Computed values

Calculations on neutral Al_Pd in Ca3Pd4Al4 [I-42m] (33-atom supercell, elemental reference states) with optB88-vdW (remark: doubtful: it includes the strain energy of another functional's geometry) yield an E_f of 1.3 eV.
Calculations on the SrCa2Zn2 (100) surface [Cmmm] (film thickness 4.4 Å) with PBEsol yield a surface energy γ of 0.6 J/m².